Simulation summary

Task: estimate the DFT-r2SCAN result for Ti3Ni in P4/mmm.
Answer: minimum optical phonon frequency ω_min at the Γ point (imaginary modes negative) 156.8 1/cm

Task: estimate the DFT-HSE06 result for Cd₄LaY in F4̄3m.
Answer: minimum optical phonon frequency ω_min at the Γ point (imaginary modes negative) 60.83 1/cm

Q: What does DFT-PBEsol give for MgSn₄Se₅ in R3̄m (+1% biaxial strain in the (0001) plane, other dimensions held)?
A: The minimum optical phonon frequency ω_min at the Γ point (imaginary modes negative) is 37.70 1/cm.

Q: What does DFT-r2SCAN give for YGdAl₄ in F4̄3m?
A: The minimum optical phonon frequency ω_min at the Γ point (imaginary modes negative) is 134.6 1/cm.